{"compound": "TiSi₂", "space_group": "Fddd", "system": "free-standing 1.24 nm thick (010) film, a the shortest and c the longest lattice parameter, 18-atomic-layer film, Si-terminated top and bottom by a cut 0.72 Å above the next Ti layer, O coverage of 4.9 atoms/nm² as an ordered layer on the top face, temperature 300 K, transport direction [100], partitioned by atomic-sphere projection", "method": "r2SCAN", "layer-resolved ballistic conductance fraction (layer 18 from the top, Si plane) [%]": 2.9}
{"compound": "Mo3Al", "space_group": "Pm-3n", "system": "free-standing 1.42 nm thick (100) film, 11 atomic layers, both faces Al/Mo-terminated, 300 K, current along the less conductive in-plane <100> axis, by projection on atomic spheres", "method": "r2SCAN", "relative contribution of atomic layer 7 from the top (aluminum and molybdenum) to the ballistic conductance [%]": 8.9, "layer-resolved ballistic conductance fraction (layer 8 from the top, Mo plane) [%]": 4.9, "relative contribution of atomic layer 9 from the top (aluminum and molybdenum) to the ballistic conductance [%]": 8.1, "layer-resolved ballistic conductance fraction (layer 10 from the top, Mo plane) [%]": 5.9, "relative contribution of atomic layer 11 from the top (aluminum and molybdenum) to the ballistic conductance [%]": 18.3}
{"compound": "TaN", "space_group": "Fm3̄m", "system": "free-standing 0.99 nm diameter [100] nanowire, longitudinal transport at 300 K, one 32-atom Ta₁₆N₁₆ unit per period, from projections onto atom-centered spheres", "method": "r2SCAN", "remark": "magnetic here, unlike the bulk, perhaps spuriously; functionals differ widely on its moments", "G_undercoordinated/G_total (ballistic) [%]": 81.0}
{"compound": "CuAl₂", "space_group": "I4/mcm", "system": "free-standing 0.75 nm thick (101) film, 12-atomic-layer slab, Al-terminated on both sides, unrelaxed spacing of 0.34 Å to the subsurface Cu layer, ordered O adlayer (4.3 atoms/nm²) on the top surface, T = 300 K, transport along [11̄1̄], projected onto atomic spheres", "method": "r2SCAN", "layer-resolved ballistic conductance fraction (layer 6 from the top, Al plane) [%]": 6.0, "layer-resolved ballistic conductance fraction (layer 7 from the top, Al plane) [%]": 6.0, "layer-resolved ballistic conductance fraction (layer 8 from the top, Cu plane) [%]": 13.9, "layer-resolved ballistic conductance fraction (layer 9 from the top, Al plane) [%]": 5.3, "layer-resolved ballistic conductance fraction (layer 10 from the top, Al plane) [%]": 4.5, "layer-resolved ballistic conductance fraction (layer 11 from the top, Cu plane) [%]": 13.1}
{"compound": "Os", "space_group": "P6₃/mmc", "system": "free-standing 1.08 nm thick (0001) film, 5 layers of atoms, upper face decorated with ordered nitrogen adatoms (7.7 nm⁻²), J ∥ [112̄0], T = 300 K, decomposed by projected weight in spheres around the atoms", "method": "r2SCAN", "fraction of the ballistic conductance carried by the adsorbed N atoms [%]": 1.7, "G_layer/G_total (ballistic, layer 1 from the top) [%]": 19.9, "G_layer/G_total (ballistic, layer 2 from the top) [%]": 18.5, "G_layer/G_total (ballistic, layer 3 from the top) [%]": 17.2, "G_layer/G_total (ballistic, layer 4 from the top) [%]": 16.8, "G_layer/G_total (ballistic, layer 5 from the top) [%]": 25.8}
{"compound": "NbAs", "space_group": "I4₁md", "system": "free-standing 1.81 nm thick (112) film, 16 atomic planes, asymmetric terminations, upper face ending in Nb, 300 K, conduction in the [11̄0] direction, site-projected within atomic spheres", "method": "r2SCAN", "remark": "magnetic here, unlike the bulk, perhaps spuriously; functionals differ widely on its moments; another spin state competes; the density wasn't fully converged", "layer-resolved ballistic conductance fraction (layer 7 from the top, Nb plane) [%]": 6.6, "layer-resolved ballistic conductance fraction (layer 8 from the top, As plane) [%]": 0.7, "layer-resolved ballistic conductance fraction (layer 9 from the top, Nb plane) [%]": 6.0, "layer-resolved ballistic conductance fraction (layer 10 from the top, As plane) [%]": 0.7, "layer-resolved ballistic conductance fraction (layer 11 from the top, Nb plane) [%]": 7.3, "layer-resolved ballistic conductance fraction (layer 12 from the top, As plane) [%]": 0.8}
{"compound": "CoSi", "space_group": "P2₁3", "system": "free-standing 0.76 nm thick (111) film, top surface Co-terminated (cut 0.71 Å above the next Si layer), bottom surface different, 12 atomic layers, ordered O coverage of 3 nm⁻² on top only, 300 K, I ∥ [101̄], atomic-sphere projected", "method": "r2SCAN", "remark": "magnetic here, unlike the bulk, perhaps spuriously; functionals differ widely on its moments; very sensitive to the Fermi level", "layer-resolved ballistic conductance fraction (layer 6 from the top, Si plane) [%]": 2.4, "layer-resolved ballistic conductance fraction (layer 7 from the top, Co plane) [%]": 21.6, "layer-resolved ballistic conductance fraction (layer 8 from the top, Si plane) [%]": 1.1, "layer-resolved ballistic conductance fraction (layer 9 from the top, Co plane) [%]": 5.7, "layer-resolved ballistic conductance fraction (layer 10 from the top, Si plane) [%]": 3.9, "layer-resolved ballistic conductance fraction (layer 11 from the top, Co plane) [%]": 28.2}
{"compound": "Pd2Al3", "space_group": "P-3m1", "system": "free-standing 1.48 nm thick (11-20) film, 7 atomic layers, 300 K, current along [0001], by projection on atomic spheres", "method": "r2SCAN", "relative contribution of atomic layer 1 from the top (aluminum and palladium) to the ballistic conductance [%]": 17.6, "relative contribution of atomic layer 2 from the top (aluminum and palladium) to the ballistic conductance [%]": 14.6, "relative contribution of atomic layer 3 from the top (aluminum and palladium) to the ballistic conductance [%]": 11.9, "relative contribution of atomic layer 4 from the top (aluminum and palladium) to the ballistic conductance [%]": 12.0}
{"compound": "Al₃Hf", "space_group": "I4/mmm", "system": "free-standing 2.96 nm thick (101) film, D0_22, 33-layer slab, both surfaces Al-terminated, cleavage plane 0.90 Å above the next Al plane, T = 300 K, transport along [010], atomic-sphere projection", "method": "r2SCAN", "remark": "partly reconstructed from the ideal cut", "layer-resolved ballistic conductance fraction (layer 7 from the top, Hf plane) [%]": 8.8, "layer-resolved ballistic conductance fraction (layer 8 from the top, Al plane) [%]": 1.0, "layer-resolved ballistic conductance fraction (layer 9 from the top, Al plane) [%]": 1.1, "layer-resolved ballistic conductance fraction (layer 10 from the top, Al plane) [%]": 0.9, "layer-resolved ballistic conductance fraction (layer 11 from the top, Hf plane) [%]": 9.5, "layer-resolved ballistic conductance fraction (layer 12 from the top, Al plane) [%]": 1.0}
{"compound": "Os₂Al₃", "space_group": "I4/mmm", "system": "free-standing 1.34 nm diameter [100] nanowire, longitudinal transport at 300 K, one 32-atom Al₁₉Os₁₃ unit per period, from projections onto atom-centered spheres", "method": "r2SCAN", "remark": "magnetic here, unlike the bulk, perhaps spuriously; functionals differ widely on its moments; its moments gain little, and may vanish with more k-points", "G_undercoordinated/G_total (ballistic) [%]": 83.0}
{"compound": "NbP", "space_group": "I4₁md", "system": "free-standing 0.66 nm thick (112) film, asymmetric slab of 6 atomic layers, ordered F adlayer of 3.4 atoms/nm² on the Nb-terminated top surface, T = 300 K, transport along [11̄0], projected onto atomic spheres", "method": "r2SCAN", "remark": "magnetic here, unlike the bulk, perhaps spuriously; functionals differ widely on its moments; another spin state competes", "layer-resolved ballistic conductance fraction (layer 6 from the top, P plane) [%]": 2.8}
{"compound": "Pt₂Si", "space_group": "I4/mmm", "system": "free-standing 1.29 nm thick (001) film, 9-atomic-layer slab, Si termination on both surfaces, 300 K, current ∥ [010], atomic-sphere projection", "method": "r2SCAN", "layer-resolved ballistic conductance fraction (layer 1 from the top, Si plane) [%]": 6.7, "layer-resolved ballistic conductance fraction (layer 2 from the top, Pt plane) [%]": 20.2, "layer-resolved ballistic conductance fraction (layer 3 from the top, Si plane) [%]": 2.0, "layer-resolved ballistic conductance fraction (layer 4 from the top, Pt plane) [%]": 19.9, "layer-resolved ballistic conductance fraction (layer 5 from the top, Si plane) [%]": 2.5}
{"compound": "Mo2N", "space_group": "I41/amd", "system": "free-standing 0.93 nm diameter [100] nanowire, 24 atoms per repeat, as Mo16N8, 300 K, current along the wire, by projection on atomic spheres", "method": "r2SCAN", "G_undercoordinated/G_total (ballistic) [%]": 36.0}
{"compound": "ZrSi₂", "space_group": "Cmcm", "system": "free-standing 4.71 nm thick (010) film, 31 atomic layers, Si termination top and bottom, bulk-truncated d_12(Si–Zr) = 2.14 Å, 300 K, I ∥ [001], site-projected within atomic spheres", "method": "r2SCAN", "layer-resolved ballistic conductance fraction (layer 13 from the top, Si plane) [%]": 0.9, "layer-resolved ballistic conductance fraction (layer 14 from the top, Si plane) [%]": 0.9, "layer-resolved ballistic conductance fraction (layer 15 from the top, Zr plane) [%]": 5.3, "layer-resolved ballistic conductance fraction (layer 16 from the top, Si plane) [%]": 2.1}